DFT results

Q: What does HSE give for near-interface oxygen vacancy in a-Al₂O₃/a-SiO₂ (2.6 Å into the amorphous Al2O3 from interface 1, at a site bonded to 3 Al) (remark: one site in one model; a metastable level; the glass itself may hold the carrier; not converged with the cell's size; this method missed its lab check)?
A: The transition level above valence band of amorphous Al2O3 (-1/-2) is 4.93 eV, the transition level below conduction band of amorphous Al2O3 (-1/-2) is 0.51 eV, the transition level above valence band of amorphous SiO2 (-1/-2) is 5.44 eV and the transition level below conduction band of amorphous SiO2 (-1/-2) is 2.03 eV.